* ordered MoS0.5Se1.5 (P2/m, monoclinic), two-dimensional (2D) nanosheet, 1 ML: PBE+D3(BJ) cleavage energy E_cl 0.55 J/m^2